DFT-r2SCAN gives the Sc2S (110) surface (P4/nmm) a surface energy σ of 0.90 J m-2.
DFT-r2SCAN predicts that the SrPdIn (101) surface (Pnma) has a surface energy σ of 0.65 J m-2.
r2SCAN+U predicts that the (10-2) surface of BaMgCrF7 (P21/c) has a surface energy σ of 0.56 J m-2.
DFT-r2SCAN predicts that the SrSm2O4 (311) surface (Fd-3m) has a surface energy σ of 1.15 J m-2.
DFT-r2SCAN predicts that the BaAuSn (011) surface (Imm2) has a surface energy σ of 0.48 J m-2.
DFT-r2SCAN gives the FeZn7 (331) surface (Fm-3m) a surface energy σ of 1.06 J m-2.
r2SCAN+rVV10 gives the Na2ZnSiTe4 (110) surface (I-42m) (remark: may be polar) a surface energy σ of 0.73 J m-2.
r2SCAN+rVV10 gives the (110) surface of AgTaWO6 (Ima2) a surface energy σ of 0.97 J m-2.
DFT-r2SCAN predicts that the Cu2B2Se3S (11-1) surface (C2) has a surface energy σ of 0.28 J m-2.
DFT-r2SCAN gives the spinel ZnSc2S4 (310) surface a surface energy σ of 0.78 J m-2.
DFT-r2SCAN predicts that the Cd4MnTe5 (132) surface (I-4) has a surface energy σ of 0.30 J m-2.
DFT-r2SCAN predicts that the (20-1) surface of LiHfAu4 (C2/m) has a surface energy σ of 1.17 J m-2.
r2SCAN+rVV10 predicts that the Be2TeSe (103) surface (I-42d) has a surface energy σ of 0.80 J m-2.
r2SCAN+rVV10 predicts that the Hf3Si2 (111) surface (P4/mbm) has a surface energy σ of 2.47 J m-2.
DFT-r2SCAN predicts that the NiAs2O6 (0001) surface (P-31m) has a surface energy σ of 0.90 J m-2.
DFT-r2SCAN predicts that the BaLu2O4 (410) surface (Pnma) has a surface energy σ of 1.22 J m-2.
DFT-r2SCAN predicts that the Pd8In2As (001) surface (P4/mmm) has a surface energy σ of 1.36 J m-2.
r2SCAN+rVV10 predicts that the (013) surface of Sc5Pd4Si6 (Immm) has a surface energy σ of 1.90 J m-2.
r2SCAN+rVV10 predicts that the (131) surface of Sn6Se5 (C2/m) has a surface energy σ of 0.35 J m-2.
DFT-r2SCAN gives the Al2Te3 (111) surface (Cc) (remark: may be polar) a surface energy σ of 0.40 J m-2.
DFT-r2SCAN gives the (01-12) surface of NbMo4 (R-3m) a surface energy σ of 3.18 J m-2.
r2SCAN+rVV10 gives the Mo5Cr11 (021) surface (Pm) a surface energy σ of 3.16 J m-2.
DFT-r2SCAN gives the (111) surface of YWN2 (Pnma) a surface energy σ of 2.12 J m-2.
DFT-r2SCAN predicts that the (110) surface of HfZrTi2P2 (I4mm) has a surface energy σ of 2.05 J m-2.